Computed values

crystal; system; functional; remark; A_iso(¹⁷⁷Hf) [MHz]; b(¹⁷⁷Hf) in A∥ = a + 2b [MHz]
monoclinic hafnium(IV) oxide; iron interstitial (Fe_i), charge -1, spin 1/2, about C1 symmetry, nucleus: Hf with 7 O at 2.05 to 2.30 Å and 1 Fe at 2.62 Å, 2.62 Å from the atom with the most spin; HSE06; "hardly checked against measurements for such a metal; the orbital term is left out, and may be large; the isotropic part lacks core polarization"; -22.6; -3.32